Simulation summary

rhombohedral Ni3In2Se2 in R-3m by r²SCAN => G 34 GPa, elastic modulus 90 GPa
ilmenite-type CuVO3 in R-3 by r²SCAN => electronic contribution to the dielectric constant from r2SCAN 17.57